Computed values

| crystal | space group | method | calculated minimum direct energy gap [eV] |
|---|---|---|---|
| monoclinic Tl2Cd3(CN2)4 | No. 12 | HSE06 | 2.62 |